According to PET-OMat-S (machine-learned potential), ZrSc2As2Se2 (space group Pmmm, No. 47) (biaxial ε_∥ = +3%, (010) plane) has a strain-induced change in total energy of 24.47 meV per atom and a mean in-plane stress σ_∥ (positive = tensile) of 5.256 GPa.
At the PET-OMat-S (machine-learned potential) level, AgMo (space group P4/mmm, No. 123) (remark: without LO-TO splitting) shows a top zone-centre optical mode of 198 cm^-1.